| crystal | space group | system | theory | remark | result |
|---|---|---|---|---|---|
| CaCu5-type LaNi5 | P6/mmm | - | LDA (VWN) | - | density of electronic states g(E) within roughly 0.4 eV on either side of the Fermi level 1.235 states/eV per atom; spin polarization P close to the Fermi level -16.99 %; maximum site-projected spin moment 0.244 μ_B |
| GaAlBi2 | R3m | Sb substituting for Bi (next to 3 Al and 1 Ga), 1 in 14 | HSE06 hybrid DFT | doubtful: it includes the strain energy of another functional's geometry | ΔE_sub -0.46 eV |
| trigonal B4P3As | #156 | neutral B-site vacancy (VB) (site 3 of 4), 32 atoms/cell | mBEEF | - | calculated HOMO-LUMO gap 0.000 eV |
| Ca4Mg6ZnIn3 | P1 | - | DFT (PBEsol) | - | formation enthalpy -0.24 eV atom⁻¹ |
| Mg8Ru4AlIn3 | Imm2 | - | DFT (PBEsol) | - | calculated VBM–CBM gap 0.00 eV |
| orthorhombic Zr3TaSi2 | #42 | neutral Ta-site vacancy (VTa), 36 atoms/cell | r2SCAN meta-GGA | - | density of electronic states g(E) within roughly 0.4 eV on either side of the Fermi level 0.520 states/eV per atom |
| Mg2Nb2O7 | C2/m | (110) surface, 5.2 Å film | HSE06 hybrid DFT | - | calculated E_g (direct) 5.377 eV |
| monoclinic Sr2IrCd2 | #12 | - | HSE06 hybrid DFT | - | volume per atom 29.0 Å³ per atom |
| tetragonal RhCo6Ni | #123 | - | r2SCAN meta-GGA | - | density of electronic states g(E) within roughly 0.4 eV on either side of the Fermi level 0.845 states/eV per atom; spin polarization P close to the Fermi level -66.00 %; maximum site-projected spin moment 1.996 μ_B |
| cubic ZrRhNiIn | #216 | neutral Rh-site vacancy (VRh), 32-atom supercell, referenced to the pure elements | DFT-LDA | doubtful: it includes the strain energy of another functional's geometry | formation energy E_f 1.55 eV |
| elpasolite Rb2NaVF6 | - | neutral native Na interstitial (Na(i)), 30-atom supercell, referenced to the pure elements | DFT (PBEsol) | - | formation energy E_f 0.73 eV |
| rhombohedral SrLa2RuO6 | #148 | neutral interstitial Li (Li(i)), 30 atoms/cell | r2SCAN meta-GGA | - | net spin magnetization integrated over the cell 5 μ_B; maximum site-projected spin moment 1.325 μ_B |
| monoclinic Pt8Te3Se5 | #8 | - | rev-vdW-DF2 | - | formation enthalpy -0.28 eV atom⁻¹ |
| Zr3Al2O | P4132 | Cl substituting for O, 1 in 4 | r2SCAN meta-GGA | - | length of lattice vector a 7.460 Å; mean dopant–neighbour distance over the 6 closest atoms 2.482 Å; relative change in mean atomic volume 3.807 % |
| monoclinic UCuO4 | #14 | (0 1 0) slab, film 9.9 angstroms in thickness | DFT (PBEsol) | - | calculated VBM–CBM gap 0.00 eV |
| VIr2Al8 | Immm | Ge substituting for Al (next to 7 Al, 3 Ir and 1 V), 1 in 32 | r2SCAN-L | - | density of electronic states g(E) within roughly 0.4 eV on either side of the Fermi level 0.203 states/eV per atom |
| monoclinic NaZnCdInS4 | #8 | - | DFT (PBEsol) | - | mass density 3.874 g/cm³; mean nearest-neighbor separation 2.413 Å; length of lattice vector a 14.63 Å; lattice parameter b 4.032 Å; c 7.064 Å; lattice parameter β (conventional cell) 114.1 deg |
| orthorhombic CdHg2SSe2 | #36 | (1 0 0) slab, film 12.8 angstroms in thickness | DFT (PBEsol) | - | calculated E_g (direct) 0.762 eV |
| Ga5AlPAs5 | Cm | - | r2SCAN meta-GGA | - | length of lattice vector a 17.35 Å; lattice parameter b 3.985 Å; c 7.969 Å |
| tetragonal Sc3CoIn2 | #123 | - | DFT-LDA | - | density of electronic states g(E) within roughly 0.2 eV on either side of the Fermi level 0.703 states/eV per atom; spin polarization P close to the Fermi level -11.32 %; maximum site-projected spin moment 0.414 μ_B |
| orthorhombic ZrCuGe | #62 | (0 0 1) slab, film 3.7 angstroms in thickness | HISS | doubtful: it includes the strain energy of another functional's geometry | E_surf 2.02 J/m2 |
| tetragonal Fr2NbSeBr5 | #107 | - | r2SCAN meta-GGA | - | volume per atom 37.1 Å³ per atom |
| orthorhombic strontium zirconium selenide | #62 | As dopant on a Se site (AsSe) (next to 3 Zr), sublattice concentration 1/24 | DFT (PBEsol) | - | calculated HOMO-LUMO gap 0.000 eV |
| monoclinic TaWMo2N4 | #5 | neutral interstitial C (C(i)), 24 atoms/cell | r2SCAN meta-GGA | - | largest atomic shift in the host crystal 0.555 Å |
| orthorhombic Ti5C4O | #71 | (0 1 0) slab, film 8.5 angstroms in thickness | DFT (PBEsol) | - | density of electronic states g(E) within roughly 0.2 eV on either side of the Fermi level 0.225 states/eV per atom |
| B2 VRu | - | Bi dopant on a Ru site (Bi(Ru)), sublattice concentration 1/16 | SOGGA | - | density of electronic states g(E) within roughly 0.4 eV on either side of the Fermi level 1.439 states/eV per atom |
| Rb2MgHF3 | - | (100)-oriented film, t_film ≈ 10 Å, surface ∥ parent {100}_tet, K replacing the outermost Rb | DFT (PBEsol) | - | conduction band minimum below the vacuum level 0.81 eV |
| monoclinic BaH4O2Br2 | #15 | (0 0 1) slab, film 3.8 angstroms in thickness | r2SCAN meta-GGA | - | ionisation energy 6.51 eV |
| hexagonal SrCaPt8B2 | #191 | C dopant on a B site (CB), 25% C-doped | r2SCAN+SOC | - | density of electronic states g(E) within roughly 0.4 eV on either side of the Fermi level 0.469 states/eV per atom |
| tetragonal Ag5Al | #123 | - | HSE12s | - | density of electronic states g(E) within roughly 0.4 eV on either side of the Fermi level 0.245 states/eV per atom |
| Ni3In4 | C2/m | (110) surface, 7.8 Å film | HISS | - | electron work function 4.17 eV |
| CaPtH4 | Immm | (100) surface, 3.9 Å film | HSE06 hybrid DFT | - | film thickness measured between the outermost atomic centers 2.519 Å; shortest interatomic distance 1.645 Å |